Simulation summary

## As2Sr3Te2Th (R-3m)
r2SCAN+rVV10 results
volume: 33 Å³ per atom

## Po2S (R3m)
r2SCAN+rVV10 results
magnetic moment: 0.0 μB per atom

## CoCl2 (Fd-3m)
r2SCAN+rVV10 results
largest atomic moment: 2.60 μB
magnetisation: 0.00 T
experiment: CoCl2 (R-3m): ordered moment 3.15 μB (for Co, 4.2 K)

## AgNaSe (P63mc)
r2SCAN results
volume: 25 Å³ per atom